Calculated properties

PBEsol + non-self-consistent spin-orbit coupling on rescaled r²SCAN geometries run on TaAs [No. 109], self-supporting film (orientation (001), thickness 1.17 nm), asymmetric slab of 8 atomic layers, ordered O adlayer (8.4 atoms/nm²) on the Ta-terminated top surface, 300 K, transport along the lower-conductivity in-plane <100> direction (remark: not checked against measurements) finished: ballistic conductance per width (Fermi level shifted by -0.2 eV) = 6.03 G₀/nm, ballistic conductance per width (Fermi level shifted by -0.1 eV) = 5.45 G₀/nm, ballistic conductance per width (Fermi level shifted by +0.1 eV) = 3.69 G₀/nm, ballistic conductance per width (Fermi level shifted by +0.2 eV) = 3.64 G₀/nm
PBEsol + non-self-consistent spin-orbit coupling on rescaled r²SCAN geometries run on TaP [No. 109], self-supporting film (orientation (001), thickness 0.57 nm), asymmetric slab of 4 atomic layers, ordered H adlayer (9 atoms/nm²) on the Ta-terminated top surface, 300 K, transport along the lower-conductivity in-plane <100> direction (remark: not checked against measurements; the relaxation wasn't fully converged; functionals differ widely on its moments) finished: ballistic conductance per width = 3.26 G₀/nm, ballistic conductance per cross-sectional area = 0.446 ×10¹⁵ S/m², ratio to the bulk's ballistic conductance per area = 12.5, ratio to the bulk's conductivity (at the same constant relaxation time) = 7.35
RPBE on rescaled r²SCAN geometries run on Cu2Al3 [No. 164], self-supporting film (orientation (11-20), thickness 0.2 nm), 1 atom thick, at 300 K, current in the [1-100] direction (remark: not checked against measurements) finished: ballistic conductance per width (Fermi level shifted by -0.2 eV) = 3.06 G₀/nm, ballistic conductance per width (Fermi level shifted by -0.1 eV) = 2.74 G₀/nm, ballistic conductance per width (Fermi level shifted by +0.1 eV) = 2.22 G₀/nm, ballistic conductance per width (Fermi level shifted by +0.2 eV) = 1.96 G₀/nm
r2SCAN run on W [No. 229], self-supporting film (orientation (110), thickness 1.12 nm), thickness: 5 atomic layers, top-side adsorbate: ordered H at 7 atoms/nm², temperature: 300 K, transport direction: [1-1-1] (remark: not checked against measurements) finished: ballistic conductance per width = 14.8 G₀/nm, ballistic conductance per cross-sectional area = 1.02 ×10¹⁵ S/m², ratio to the bulk's ballistic conductance per area = 1.23, ratio to the bulk's conductivity (at the same constant relaxation time) = 0.798, ratio to the clean film's ballistic conductance (along the same crystal direction) = 0.904